First-principles data

Compound & Symmetry & Theory & Shear modulus [GPa] & Elastic modulus [GPa] & Lateral contraction ratio ν & Mass density [g cm⁻³] & Inverse volume compressibility [GPa] & Universal elastic anisotropy index \\
\hline
tetragonal C10H6CaN4O4 & No. 141 & r²SCAN+rVV10 & 10.1 & 27.2 & 0.35 & 1.77 & 29.7 & 7.3 \\
tetragonal Ba2Ca2Sb2O & No. 139 & r²SCAN+rVV10 & 29.5 & 72.7 & 0.23 & 4.86 & 45.0 & 0.68 \\
cubic Ni4CuIn & No. 216 & r2SCAN & 58.7 & 158 & 0.34 & 9.21 & 169 & 0.09 \\
triclinic C18H10Cl2N2O2 & No. 2 & r²SCAN+rVV10 & 8.6 & 22.3 & 0.30 & 1.72 & 15.8 & 9.6 \\
monoclinic CF4 & No. 15 & r²SCAN+rVV10 & 5.4 & 13.8 & 0.27 & 2.46 & 10.0 & 1.2 \\
tetragonal Sc5Ir4In & No. 123 & r2SCAN & 72.1 & 183 & 0.27 & 10.3 & 129 & 0.17 \\
tetragonal AgMg2SnSe4 & No. 121 & r²SCAN+rVV10 & 5.4 & 15.7 & 0.44 & 4.41 & 47.4 & 1.0 \\
orthorhombic Zr3TaGa2 & No. 42 & r2SCAN & 80.5 & 201 & 0.25 & 8.53 & 131 & 0.19 \\
hexagonal BaAu5 & No. 191 & r2SCAN & 17.0 & 47.9 & 0.41 & 14 & 88.9 & 0.60 \\
tetragonal Hf4Fe4Ge7 & No. 139 & r2SCAN & 90.4 & 223 & 0.24 & 10.4 & 140 & 0.17 \\
orthorhombic Rb2Hg3Se4 & No. 72 & r²SCAN+rVV10 & 8.7 & 23.3 & 0.35 & 6.64 & 25.4 & 2.8 \\
tetragonal AgMn2SnSe4 & No. 121 & r²SCAN+rVV10 & 6.8 & 19.5 & 0.44 & 5.04 & 49.8 & 0.86 \\
orthorhombic MnGeO & No. 44 & r2SCAN & 31.5 & 83.1 & 0.32 & 5.58 & 67.3 & 1.9 \\
CaAgCrF6 & P-31c & r²SCAN+U & 14.8 & 40.3 & 0.36 & 3.99 & 37.1 & 1.5 \\
LaMnO4 & I41/amd & r²SCAN+U & 32.3 & 88.4 & 0.37 & 4.78 & 107 & 7.0 \\
IrGe4 & P3121 & r2SCAN & 69.3 & 175 & 0.26 & 9.16 & 123 & 0.19 \\
tetragonal Ru2TaSn & No. 139 & r2SCAN & 71.3 & 194 & 0.36 & 13 & 236 & 2.7 \\
rhombohedral CsAcS2 & No. 166 & r²SCAN+rVV10 & 20.7 & 52.6 & 0.27 & 5.09 & 38.4 & 0.66 \\
tetragonal CaPd4Sb2 & No. 136 & r2SCAN & 31.2 & 85.6 & 0.37 & 8.61 & 109 & 1.0 \\
monoclinic V3NiAl & No. 11 & r2SCAN & 80.2 & 206 & 0.29 & 6.08 & 161 & 0.76 \\
Ba2SnSb2 & Immm & r²SCAN+rVV10 & 21.5 & 54.5 & 0.26 & 5.93 & 38.4 & 0.86 \\
monoclinic NbNi4P16 & No. 15 & r2SCAN & 88.3 & 216 & 0.23 & 4.41 & 131 & 0.06 \\
monoclinic Mn2Pd2Au3 & No. 12 & r2SCAN & 46.9 & 127 & 0.35 & 13.5 & 145 & 0.79 \\
Ta2VO6 & P42/mnm & r²SCAN+U & 93.1 & 243 & 0.30 & 8.09 & 206 & 1.7 \\